Computed values

formula  space group  case  method  result
zinc-blende silicon carbide  -  chromium dopant on a carbon site  r2SCAN  Bader charge of the Cr atom in charge state +3 0.63 e; Bader charge of the Cr atom in charge state +2 0.54 e; Bader charge of the Cr atom in charge state +1 0.34 e; Bader charge of the Cr atom in charge state 0 0.02 e
β-Ga2O3  C2/m  Cr on Ga's site, on the 4i site with 6 O neighbours at a mean 2.00 Å  r2SCAN  Bader charge of the Cr atom in charge state +2 2.21 e; Bader charge of the Cr atom in charge state +1 2.10 e; Bader charge of the Cr atom in charge state 0 1.89 e